Computed values

compound; system; theory; remark; result
slab of Si(110) whose top-layer atoms are each capped with one H; "etch step (*Si)(*SiH)SiF2 + HF(g) + NH3(g) → (*SiH)SiF3 + *SiH + NH3(g) (HF breaking the Si-Si back bond, with NH3 as the proton's relay; once the site has reacted with 1 HF), 1.25 nm² slab model"; r2SCAN+rVV10; this method missed its lab check on barriers; "activation barrier (from an intermediate) 0.25 eV; transition-state energy relative to the separated reactants -0.95 eV; reverse barrier from the adsorbed products 1.33 eV; effective barrier (largest energy rise from an earlier to a later state along the pathway, including desorption) 0.30 eV"
α-cristobalite SiO2(101) with 4.9 single silanols per nm²; "reaction O-SiI3* + H → O-SiI2* + HI (ligand's removal by a hydrogen atom; following O-H* + SiI4 → O-SiI3* + HI; the grafted Si is bonded to one O of the surface), 1.63 nm² cell"; r2SCAN+rVV10; "not checked against measurements; no saddle was found"; "activation barrier (from the start of the path) 0.00 eV; effective barrier with desorption included (largest climb from any state to a later one along the reaction path) 0.37 eV"
otherwise H-terminated Si(110); "reaction AsH3(g) → AsH2* + H* (dissociative adsorption; AsH2 goes to the Si atom and H to the Ge atom) at two bonded surface atoms (bare Si and bare Ge), lateral cell area of 1.25 nm²"; HSE06-D3(BJ)//r2SCAN+rVV10; r2SCAN+rVV10 missed its lab check on barriers; "surface reaction barrier from the adsorbed reactant, E_act 0.63 eV; transition-state energy relative to the separated reactants -0.35 eV; reverse barrier 1.90 eV"
clean Ru(101̄0); "reaction BuSH → C4H9S* + H* (by C-H scission; BuSH = butanethiol), slab cell with a surface area of 0.92 nm²"; RPBE//r2SCAN+rVV10; "r2SCAN+rVV10 missed its lab check on barriers; its electronic state is in doubt; r2SCAN+rVV10's magnetism here may be an artefact"; "ETS − EIS, with the adsorbed state as initial state (IS) 0.77 eV; transition-state energy relative to the separated reactants 0.10 eV"
hydroxylated m-HfO₂(1̄11) (2.3 terminal OH nm⁻², 2.3 bridging OH nm⁻²); "reaction O-Hf(C5H5)(NMe2)2* + H2O → O-Hf(C5H5)(NMe2)(OH)* + HNMe2 (co-reactant's ligand exchange; following O-H* + HfCp(NMe2)3 → O-Hf(C5H5)(NMe2)2* + HNMe2; the grafted Hf is bonded to two O of the surface), lateral cell area of 1.31 nm²"; RPBE//r2SCAN+rVV10; "r2SCAN+rVV10 missed its lab check on barriers; a higher saddle may lie on the way; the barrier may be largely the molecule's release from another site"; "surface reaction barrier from the adsorbed reactant, E_act 1.95 eV; transition-state energy relative to the separated reactants 1.35 eV; reverse barrier from the adsorbed products 0.97 eV"
clean Si(001)-2×1; reaction P (adatom) + Si (top layer) → P (top layer) + Si (adatom) (an adatom's exchange into the top layer), 2.36 nm² cell; HSE06-D3(BJ)//r2SCAN+rVV10; "not checked against measurements; a bare dimer is flat rather than buckled in some state; a lower path may exist; a structure isn't fully relaxed; its electronic state is in doubt; the path was followed in a higher electronic state"; "activation energy 1.55 eV; reverse barrier 1.13 eV"
amorphous Si₃N₄ film surface with NH₂ and NH site densities of 4.3 and 4.3 nm⁻², respectively; reaction NH2* + MeSH → SMe* + NH3 (MeSH = methanethiol), slab cell with a surface area of 1.16 nm²; HSE06-D3(BJ)//r2SCAN+rVV10; "r2SCAN+rVV10 missed its lab check on barriers; its edge-sharing tetrahedra may be unusually reactive; one patch of a glass that a learned potential made; the slab has a lower form"; "ETS − EIS, with the adsorbed state as initial state (IS) 1.10 eV; transition-state energy relative to the separated reactants 0.39 eV"
amorphous Al2O3 with 7.2 OH per nm²; "reaction O-H* + MoOCl4 → O-MoOCl3* + HCl at a full inhibitor layer of acetylacetone (enol) (bound by Hacac + OH* → C5H7O2* + H2O; 3.6 per nm²), 1.11 nm² cell"; r2SCAN+rVV10; "not checked against measurements; from a constrained structure, not a true saddle; one patch of a glass that a learned potential made; the adsorbed precursor is ionized, so this holds only at about one per cell; the slab has a lower form"; ETS − EIS, with the adsorbed state as initial state (IS) 2.11 eV
amorphous TiO₂ with 4.1 OH/nm²; "reaction C5H13O3Si* + H2O → C5H14O3Si + OH* at a full inhibitor layer of trimethoxy(propyl)silane (bound by Si(nPr)(OMe)3 + H* → SiC5H13O2* + CH4O; 2.0 per nm²), slab cell with a surface area of 1.46 nm²"; HSE06-D3(BJ)//r2SCAN+rVV10; "r2SCAN+rVV10 missed its lab check on layers' densities and losses; one patch of a glass that a learned potential made; the reference surface relaxed to a lower form"; "ETS − EIS, with the adsorbed state as initial state (IS) 1.34 eV; transition-state energy relative to the separated reactants 0.54 eV; reaction energy before product desorption, relative to the separated reactants 0.28 eV; ΔEr for non-interacting reactants going to non-interacting products 1.51 eV; gaseous product desorption energy 1.23 eV"
clean Mo(110); "reaction TiCl3* → TiCl2* + Cl* (further dissociation; following TiCl4 → TiCl3* + Cl*; the grafted Ti is bonded to three Mo of the surface), lateral cell area of 1.12 nm²"; r2SCAN+rVV10; not checked against measurements; "activation energy 0.03 eV; reverse barrier 0.07 eV"
vitreous GeO₂; reaction Ge-O + H2O → Ge-OH + H-O of one molecule with one Ge-O bond, 3-bond average, typical sites; r2SCAN on r2SCAN+rVV10 geometries; "barely checked against measurements; a learned potential made the glass; probably about 0.2 eV too low, to judge by coupled cluster on molecules; at some sites the attacked bond doesn't fully break; at some sites it includes the molecule's move from another atom, where it may react more easily"; ΔE‡ relative to the molecule's lowest minimum beside the bond 1.38 eV
H-covered 4H-SiC(0001) with bilayer steps, apart from the reacting sites; "reaction SiH3* + H* → SiH2* + H2(g) (elimination from an adsorbed fragment; the group's H leaves with the other site's H, and its Si atom bonds to that site) at an atom of a step's edge and the lower terrace's nearest (C-SiH3 and Si-H), lateral cell area of 2.62 nm²"; r2SCAN+rVV10; "not checked against measurements; a lower path may exist"; "reaction barrier referenced to the starting point of the path 2.87 eV; reverse barrier from the adsorbed products 2.14 eV"
amorphous InGaZnO₄ with 6.9 OH/nm²; "reaction O-H* + O-SiH(NMe2)2* → (O)2SiH(NMe2)* + HNMe2 (later ligand exchange; following O-H* + SiH(NMe2)3 → O-SiH(NMe2)2* + HNMe2; the grafted Si is bonded to one O of the surface), lateral cell area of 1.16 nm²"; HSE06-D3(BJ)//r2SCAN+rVV10; "r2SCAN+rVV10 missed its lab check on barriers; may be largely strain; one patch of a glass that a learned potential made"; "activation energy 1.31 eV; reverse barrier from the adsorbed products 0.72 eV; overall reaction barrier, maximum energy rise from any state to a subsequent state, including product desorption 1.31 eV"
a-WO₃ with 4.1 OH/nm² (W native oxide model); reaction OH* + H2 → H* + H2O, slab cell with a surface area of 1.46 nm²; optB88-vdW//r2SCAN+rVV10; "r2SCAN+rVV10 missed its lab check on barriers; from a constrained structure, not a true saddle; one patch of a glass that a learned potential made"; "ETS − EIS, with the adsorbed state as initial state (IS) 1.72 eV; transition-state energy relative to the separated reactants 1.61 eV"
Ti(0001) with 3.4 F per nm² on its terrace; etch step *TiF2 + *F → TiF3(g) (the Ti is an adatom, and takes F from the terrace), 1.19 nm² cell; RPBE//r2SCAN+rVV10; "not checked against measurements; a higher saddle may lie on the way; its electronic state is in doubt; r2SCAN+rVV10's magnetism here may be an artefact; the saddle may be that of another motion"; "activation energy 0.43 eV; backward barrier from an intermediate 0.38 eV"
a-MoO₃ with 4.1 OH/nm² (Mo native oxide model); reaction O-H* + Ru(C6H6)(chd) → O-Ru(chd)(C6H6·H)* (Ru(C6H6)(chd) = (benzene)(1,3-cyclohexadiene)ruthenium), slab cell with a surface area of 1.46 nm²; optB88-vdW//r2SCAN+rVV10; "r2SCAN+rVV10 missed its lab check on barriers; a lower path may exist; from a constrained structure, not a true saddle; its electronic state is in doubt; one patch of a glass that a learned potential made"; "ETS − EIS, with the adsorbed state as initial state (IS) 2.31 eV; transition-state energy relative to the separated reactants 0.39 eV"
AlN(101̄0) with each surface Al terminated by one F and each surface N by one H; etch step *Al + *NH + HCl(g) + H2O(g) → *Al-Cl + *NH-H + H2O(g) (HCl splitting its H-Cl bond over Al and NH, with H2O as the proton's relay), 0.93 nm² slab model; rev-vdW-DF2//r2SCAN+rVV10; not checked against measurements; "E(TS) − E(adsorbed reactants) 2.17 eV; transition-state energy relative to the separated reactants 1.18 eV; reverse barrier from the adsorbed products 0.13 eV"
clean Si(001) 2×1; "reaction SiH4(g) → SiH3* + H* (dissociative adsorption; SiH3 goes to the Sb atom and H to the Si atom) at the two atoms of one dimer (bare Si and bare Sb), lateral cell area of 2.36 nm²"; RPBE//r2SCAN+rVV10; "r2SCAN+rVV10 missed its lab check on barriers; a barrierless path may exist; a lower path may exist; other bonds change too; the saddle covers only part of the step"; "surface reaction barrier from the adsorbed reactant, E_act 0.62 eV; transition-state energy relative to the separated reactants 0.79 eV"
clean Ge(001)-2×1; reaction Sn (adatom) + Ge (top layer) → Sn (top layer) + Ge (adatom) (an adatom's exchange into the top layer), 2.56 nm² cell; RPBE//r2SCAN+rVV10; "not checked against measurements; its electronic state is in doubt"; "activation energy 0.62 eV; reverse barrier 0.30 eV"
vitreous Si₂N₂O; reaction Si-N + HF → Si-F + H-N of one molecule with one Si-N bond, at the bond with the lowest-energy activated complex found; PBE0-D3(BJ) on r2SCAN+rVV10 geometries; "barely checked against measurements; a learned potential made the glass; probably about 0.2 eV too low, to judge by coupled cluster on molecules; the molecule may have easier ways to react; the attacked bond doesn't fully break"; ΔE‡ relative to the molecule's lowest minimum beside the bond 0.39 eV
otherwise H-covered Ge(001)-2×1; reaction AsH3(g) → AsH2* + H* (dissociative adsorption) at the two atoms of one dimer (bare Ge and bare Ge), 2.56 nm² cell; HSE06-D3(BJ)//r2SCAN+rVV10 with a ωB97M-V cluster correction; r2SCAN+rVV10 missed its lab check on barriers; "surface reaction barrier from the adsorbed reactant, E_act 0.96 eV; transition-state energy relative to the separated reactants 0.13 eV; reverse barrier 2.14 eV"
AlN(101̄0) clean surface; reaction Zn (adatom) + Al (top layer) → Zn (top layer) + Al (adatom) (an adatom's exchange into the top layer), lateral cell area of 1.23 nm²; RPBE//r2SCAN+rVV10; not checked against measurements; "activation energy 2.25 eV; reverse barrier 0.61 eV"